First-principles data

When bis(ethylbenzene)molybdenum adsorbed on a full inhibitor layer of acetic acid (bound by AcOH + OH* → C2H3O2* + H2O; 3.4 per nm²) on amorphous SiO2 with 4.1 OH per nm² (1.45 nm² cell, gas at 10 Pa) is calculated with transition-state theory on HSE06-D3(BJ)//r2SCAN+rVV10 (remark: not checked against measurements; one patch of a glass that a learned potential made; the slab has a lower form; with estimated vibrations), the log10 θ_eq of the intact molecule at 250 °C, neglecting reactions is -8.3.